Simulation summary

orthorhombic CrLiAsO (Pmma) was studied in r2SCAN, where its mean Bader charge on lithium atoms equals 0.89 e, its mean Bader charge on chromium atoms equals 1.31 e, its mean Bader charge on arsenic atoms equals -0.88 e and its mean Bader charge on oxygen atoms equals -1.32 e.
SmYbSe3 (Cmcm) was studied in r2SCAN+rVV10, where its unscreened Drude plasma frequency ħω_p equals 0.57 eV, its minimum unscreened plasma energy over polarizations equals 0.37 eV, its lowest plasmon frequency equals 17.53 eV, its absorptance averaged over the solar spectrum in the opaque limit equals 76 %, its luminous transmittance T$_{lum}$ for a 10 nm thin film equals 71 % and its width of the energy range where the principal components of Re ε differ in sign equals 0.00 eV.
orthorhombic Ir$_{2}$NiCr (Pmmm) was studied in r2SCAN, where its Ni–Ir nearest-neighbor distance equals 2.61 Å and its Cr–Ir nearest-neighbor distance equals 2.62 Å.
Within HSE06, monoclinic FeKB$_{4}$O$_{6}$F$_{3}$ (P2$_{1}$/c) is found to have a calculated lowest direct bandgap of 4.27 eV.
monoclinic PaHg$_{2}$Br$_{4}$ (C2/m) was studied in r2SCAN+rVV10 shifted to the HSE06 gap, where its n(589 nm) at 44° from the a axis equals 2.24, its n (E ∥ b, λ = 589 nm) equals 2.36 and its index of refraction at 589 nm for light polarized 35° from the c-axis equals 2.44.
Within r2SCAN+rVV10, RbInAl2Cl8 (No. 148) is found to have a hole effective mass m$_{h}$* in the (001) plane of 8.3 mₑ and a m$_{h}$* along c of 47 mₑ.
orthorhombic CuV$_{9}$ (Cmmm) was studied in r2SCAN, where its real dielectric function ε$_{1}$(633 nm) equals 0.62 and its absorptive part ε$_{2}$ of the complex permittivity for 633 nm light equals 20.
Within r2SCAN, Na3Y3MnS8 (R-3m) is found to have a Mn–S nearest-neighbor distance of 2.44 Å, an Y–S nearest-neighbor distance of 2.71 Å and a Na–S nearest-neighbor distance of 2.87 Å.
Within r2SCAN+rVV10, orthorhombic MgCaSrSbAs (Cmc2$_{1}$) is found to have a mean Bader charge on strontium atoms of 1.44 e, a mean Bader charge on calcium atoms of 1.40 e, a mean Bader charge on magnesium atoms of 1.54 e, a mean Bader charge on antimony atoms of -2.17 e and a mean Bader charge on arsenic atoms of -2.20 e.
trigonal Ga$_{2}$Rb$_{2}$Sb$_{2}$O$_{7}$ (P$\bar{3}$m1) was studied in r2SCAN shifted to the HSE06 gap, where its index of refraction at 589 nm for light polarized perpendicular to the c-axis equals 1.84 and its refractive index n$_{c}$ at 589 nm equals 1.77.
tetragonal Au$_{6}$CuMg (P4/mmm) was studied in r2SCAN, where its volume-specific absorption cross-section σ$_{abs}$/V of a small sphere in H₂O (400–700 nm) equals 27 μm²/μm³ and its volume-specific absorption cross-section σ$_{abs}$/V of a small sphere in H₂O (700–1350 nm) equals 1.4 μm²/μm³.
Within r2SCAN, monoclinic Ru$_{3}$Sr$_{8}$N$_{8}$ (C2/m) is found to have a net magnetic moment μ of 0.00 μB/atom.
monoclinic C$_{6}$H$_{12}$CaMnO$_{12}$ (C2/c) was studied in r2SCAN+U+rVV10, where its mean Bader charge on calcium atoms equals 1.66 e, its mean Bader charge on manganese atoms equals 1.62 e, its mean Bader charge on hydrogen atoms equals 0.45 e, its mean Bader charge on carbon atoms equals 1.12 e and its mean Bader charge on oxygen atoms equals -1.29 e.
Within r2SCAN, orthorhombic ZnCdS$_{2}$ (Pmc2$_{1}$) is found to have a ΔH$_{f}$ of -0.88 eV per atom.
Within r2SCAN, monoclinic Ir$_{2}$Mg$_{4}$B$_{3}$ (C2/m) is found to have an average imaginary part of the interband relative permittivity (800–2500 nm) of 17.
cubic RhNi$_{4}$Hf (F$\bar{4}$3m) was studied in r2SCAN, where its plasma frequency equals 3.16 eV, its Fermi-surface rms average of v$_{F}$ equals 2.35 ×10⁵ m/s, its ρλ equals 12.8 ×10⁻¹⁶ Ω m² and its spin polarization of the current equals -1 %.
Within r2SCAN, cubic CdNi$_{4}$Th (F$\bar{4}$3m) is found to have a calculated energy gap of 0.00 eV.
Na3Y3PtO8 (R-3m) was studied in r2SCAN + spin-orbit coupling, where its r2SCAN band gap with spin-orbit coupling equals 2.11 eV.
Li3GaAs2 (Ibam) was studied in r2SCAN, where its calculated energy gap equals 0.38 eV.
monoclinic Zr$_{3}$Hf$_{2}$YN$_{6}$ (C2/m) was studied in r2SCAN, where its real dielectric function ε$_{1}$(633 nm) equals -12 and its absorptive part ε$_{2}$ of the complex permittivity for 633 nm light equals 1.9.
MnRh3Al4 (Pmmm) was studied in r2SCAN, where its net magnetic moment μ equals 0.00 μB/atom.
orthorhombic PdCuLiO$_{4}$ (Imma) was studied in r2SCAN shifted to the HSE06 gap, where its n$_{∞}$ equals 2.51, its high-frequency dielectric constant ε$_{∞}$ equals 6.29, its refractive index at 589 nm equals 2.71, its long-wavelength birefringence equals 0.054, its birefringence at 589 nm equals 0.019 and its photon energy at which the direct absorption coefficient reaches 1 μm⁻¹ equals 2.56 eV.
Within r2SCAN, monoclinic BiTi$_{2}$Se (P2$_{1}$/c) is found to have a mean atomic volume of 20.6 Å^3/atom.
NaYS2 (R-3m) was studied in r2SCAN, where its main component V$_{zz}$ of the EFG tensor at S equals -0.05 ×10²¹ V/m², its electric field gradient asymmetry η at the sulfur nucleus equals 0.00, its S quadrupolar coupling constant C$_{Q}$ (absolute value) equals 0.084 MHz and its highest S NQR frequency equals 0.042 MHz.